Calculated properties

Formula  System  Theory  Remark  Thermodynamic threshold (T = 0 K) [eV]
dissociative attachment process e + SiHF2Cl → F⁻ + SiHFCl in the gas phase  -  PBE0-D3(BJ)//ωB97X-D3(BJ)  not checked against measurements  3.33
dissociative ionization of gaseous MnOCl into MnO + Cl⁺ + 2 e⁻ by electron impact  -  ωB97M-V//ωB97X-D3(BJ)  not checked against measurements; spin-contaminated  16.86
dissociative (e, 2e) ionization of an isolated (AlF3)2 cluster into AlF3⁺ and AlF3  -  B2GP-PLYP-D3(BJ)//ωB97X-D3(BJ)  not checked against measurements  16.49
the gas-phase dissociative electron attachment e⁻ + SnO2 → SnO + O⁻  -  CCSD(T)//ωB97X-D3(BJ)  not checked against measurements  1.04
gas-phase dissociative electron attachment e⁻ + AsH2(vinyl) → AsH(vinyl) + H⁻  -  B2GP-PLYP-D3(BJ)//ωB97X-D3(BJ)  not checked against measurements  2.38
gas-phase DEA process e⁻ + Sb(CF3) → Sb + CF3⁻  -  PBE0-D3(BJ)//ωB97X-D3(BJ)  not checked against measurements  0.50
gas-phase dissociative ionization e⁻ + CH2Ph → Ph + CH2⁺ + 2 e⁻  parent molecule: benzyl radical  r2SCAN-D4//ωB97X-D3(BJ)  not checked against measurements  15.66
gas-phase dissociative ionization e⁻ + Al(vinyl)Cl2 → Al(vinyl)Cl + Cl⁺ + 2 e⁻  -  CCSD(T)//ωB97X-D3(BJ)  not checked against measurements  18.04
dissociative electron ionisation of isolated C3F6 to CF3CFCF⁺ + F + 2e⁻ (cation rearranged)  parent molecule: hexafluoropropene  PBE0-D3(BJ)//ωB97X-D3(BJ)  -  12.63
gas-phase dissociative ionization e⁻ + SiH3(OiPr) → SiH2(OiPr) + H⁺ + 2 e⁻  -  B2GP-PLYP-D3(BJ)//ωB97X-D3(BJ)  not checked against measurements  17.40
gas-phase dissociative electron attachment e⁻ + SbH2(SiMe3) → SbH2 + SiMe3⁻  -  B2GP-PLYP-D3(BJ)//ωB97X-D3(BJ)  not checked against measurements  1.84
gas-phase dissociative ionization e⁻ + TaCl4(SMe) → TaCl4⁺ + SMe + 2 e⁻  -  r2SCAN-D4//ωB97X-D3(BJ)  not checked against measurements  9.82
reaction GeF2(NH2)(g) + e⁻ → GeF(NH2)⁺(g) + F⁻(g) + e⁻  -  ωB97M-V//ωB97X-D3(BJ)  not checked against measurements  9.34
the gas-phase ion-pair formation e⁻ + AsOBr → AsO⁺ + Br⁻ + e⁻  -  PBE0-D3(BJ)//ωB97X-D3(BJ)  not checked against measurements  8.16
gas-phase dissociative electron attachment e⁻ + NiCl2(NCMe) → NiCl2⁻ + MeCN  NCMe: acetonitrile  B2GP-PLYP-D3(BJ)//ωB97X-D3(BJ)  not checked against measurements  -2.44
gas-phase dissociative ionization e⁻ + AlMe(OSiMe3) → Al(OSiMe3) + CH3⁺ + 2 e⁻  -  B2GP-PLYP-D3(BJ)//ωB97X-D3(BJ)  not checked against measurements  11.12